DFT-PBEsol run on LuCuAsI in P3m1 (remark: doubtful) finished: electron effective mass = 0.20 electron masses
rSCAN run on α-GeSe in Pnma, +0.75% uniaxial strain along [001] finished: electron effective mass = 0.25 electron masses